We ran harmonic phonons in HSE06 (as a correction to r2SCAN's) on tetragonal LiTlO2 (I41/amd) (element: Li) and found that its lowest zone-center optical phonon frequency (HSE06, imaginary shown as negative) is -10 cm^-1, its ω_max(Γ) (HSE06, no LO-TO splitting) is 476 cm^-1, its minimum phonon frequency over cell-doubling q-points from HSE06 (negative values denote imaginary frequencies) is -67 cm^-1, its frequency of the most unstable phonon mode in HSE06 (negative, or 0 if all modes are stable) is -67 cm^-1 and its HSE06 maximum phonon frequency ω_max is 575 cm^-1.